Calculated properties

m-hafnium dioxide, C_i, net magnetization 0 μB (q = +2), 1 μB (q = +1) by r2SCAN (remark: such values missed their lab check) => reorganization energy in charge state +2, from the optimized geometry of charge state +1 1.57 eV, S_HR in charge state +2, from the geometry of charge state +1 36, effective phonon energy at charge +2, +2/+1 configuration coordinate 39 meV, reorganization energy in charge state +1, from the optimized geometry of charge state +2 1.28 eV, S_HR in charge state +1, from the geometry of charge state +2 29, effective phonon energy at charge +1, +2/+1 configuration coordinate 38 meV